When an O atom (bonded to 2 Ga and 1 Zn at 1.84 to 1.99 Å) (the lower in coupling of 2 such) in amorphous Ga-Zn oxide (Ga:Zn = 2:1) (defect-free, quenched sample 4) is calculated with HSE06 on r2SCAN geometries (remark: such values missed their lab check; a learned potential made the glass), the C_Q(¹⁷O) is 4.30 MHz.
We ran HSE06 on r2SCAN geometries on an O atom (bonded to 2 In and 1 Ga; 3.08 Å from the defect) at interstitial H (charge +1; as a hydroxyl; nearest metals Ga at 2.5 Å, In at 2.6 Å, In at 2.7 Å, In at 2.8 Å and In at 2.8 Å) in amorphous indium gallium zinc oxide with an atomic ratio of In:Ga:Zn = 3:2:1 (remark: such values missed their lab check; a learned potential made the glass) and found that its C_Q(¹⁷O) is 5.01 MHz.
We ran LAK on r2SCAN geometries on an O atom (bonded to 3 In; 3.08 Å from the defect) at interstitial H (charge +1; as a hydroxyl; nearest metals In at 2.5 Å, In at 2.6 Å, In at 2.6 Å, In at 2.7 Å and In at 3.2 Å) in amorphous In-Ga-Zn oxide (In:Ga:Zn = 10:1:1) (remark: such values missed their lab check; a learned potential made the glass) and found that its C_Q(¹⁷O) is 4.23 MHz.
We ran LAK on r2SCAN geometries on an O atom (bonded to 2 In and 1 Ga; 3.05 Å from the defect) at an O vacancy holding two H (charge +2; as one H on metal and a hydroxyl; the missing O was bonded to 2 In and 2 Ga; nearest metals Ga at 1.9 Å, In at 2.2 Å, In at 2.3 Å, Ga at 3.3 Å and Ga at 3.5 Å) in amorphous indium gallium oxide with an atomic In:Ga ratio of 2:1 (remark: such values missed their lab check; a learned potential made the glass) and found that its C_Q(¹⁷O) is -4.13 MHz.
When an O atom (bonded to 2 In and 2 Zn; 3.81 Å from the defect) at interstitial H (charge +1; as a hydroxyl; nearest metals Ga at 2.3 Å, Ga at 2.6 Å, In at 2.8 Å, Zn at 2.9 Å and In at 3.0 Å) in a-InGaZnO$_4$ cooled at a rate of 3 × 10¹² K/s is calculated with LAK on r2SCAN geometries (remark: such values missed their lab check; a learned potential made the glass; includes a lasting rearrangement of the glass), the C_Q(¹⁷O) is -2.26 MHz.
When an O atom (bonded to 2 In and 2 Ga; to 2 In and 1 Ga without the defect; 2.59 Å from the defect) at an O vacancy with one H 3.6 Å away (charge -1; as H on metal; the missing O was bonded to 1 In and 2 Ga; the metals nearest to the vacant site are In at 1.5 Å, Ga at 1.7 Å, In at 2.5 Å, Ga at 3.0 Å and Ga at 3.3 Å) in amorphous In-Ga oxide (In:Ga = 1:2) is calculated with LAK on r2SCAN geometries (remark: such values missed their lab check; a learned potential made the glass; metals trap two of the electrons, and in HSE06 such forms are almost never as stable as charge +1; the sign means little, as η is near 1), the C_Q(¹⁷O) is -1.40 MHz.
We ran r²SCAN on an O atom (bonded to 1 In and 3 Zn at 2.00 to 2.08 Å) in amorphous indium zinc oxide with an atomic In:Zn ratio of 1:3 (defect-free, melt-quenched sample 7) (remark: such values missed their lab check; a learned potential made the glass; the sign means little, as η is near 1) and found that its C_Q(¹⁷O) is -1.75 MHz and its asymmetry parameter η of the electric field gradient tensor is 0.96.
When an O atom (bonded to 1 In and 2 Zn; 2.02 Å from the defect) at interstitial H (charge -1; as a hydroxyl; nearest metals Zn at 2.4 Å, Zn at 2.5 Å, Zn at 2.6 Å, Zn at 2.8 Å and In at 3.3 Å) in amorphous In-Zn oxide (In:Zn = 1:1) is calculated with LAK on r2SCAN geometries (remark: such values missed their lab check; a learned potential made the glass; it may ionize in a larger cell; metals trap two of the electrons, and in HSE06 such forms are almost never as stable as charge +1), the C_Q(¹⁷O) is 3.84 MHz.
We ran r²SCAN on an O atom (neighbours Ga at 1.91 Å (which has 4 O), Ga at 1.98 Å (4 O), Zn at 2.03 Å (4 O), In at 2.29 Å (5 O); 3.05 Å from the defect) at an O vacancy (charge +2; the missing O was bonded to 2 In and 2 Zn; nearest metals Zn at 2.2 Å, Zn at 2.2 Å, Ga at 2.7 Å, In at 2.8 Å and In at 2.9 Å) in amorphous indium gallium zinc oxide with an atomic ratio of In:Ga:Zn = 1:1:4 (remark: such values missed their lab check; a learned potential made the glass; the sign means little, as η is near 1) and found that its C_Q(¹⁷O) is -2.25 MHz and its asymmetry parameter η of the electric field gradient tensor is 0.98.
We ran HSE06 on r2SCAN geometries on an O atom (bonded to 3 Ga; 2.84 Å from the defect) at interstitial H (charge +1; as a hydroxyl; nearest metals Ga at 2.4 Å, Ga at 2.5 Å, Ga at 2.9 Å, Ga at 3.1 Å and Zn at 3.3 Å) in amorphous gallium zinc oxide with an atomic Ga:Zn ratio of 5:1 (remark: such values missed their lab check; a learned potential made the glass) and found that its C_Q(¹⁷O) is 5.82 MHz.
We ran HSE06 on r2SCAN geometries on an O atom (bonded to 1 In and 3 Zn; 3.44 Å from the defect) at an O vacancy (charge +2; the missing O was bonded to 2 In and 2 Zn; nearest metals In at 2.4 Å, In at 2.4 Å, Zn at 2.6 Å, Zn at 3.4 Å and Zn at 3.5 Å) in amorphous In-Ga-Zn oxide (In:Ga:Zn = 2:1:3) (remark: such values missed their lab check; a learned potential made the glass) and found that its C_Q(¹⁷O) is 3.24 MHz.
We ran LAK on r2SCAN geometries on an O atom (bonded to 4 In; 3.03 Å from the defect) at an O vacancy (charge 0; the missing O was bonded to 2 In and 1 Zn; nearest metals Zn at 1.7 Å, In at 2.1 Å, In at 2.5 Å, Zn at 2.7 Å and In at 3.0 Å) in amorphous indium zinc oxide with an atomic In:Zn ratio of 5:1 (remark: such values missed their lab check; a learned potential made the glass; it may ionize in a larger cell) and found that its C_Q(¹⁷O) is 2.71 MHz.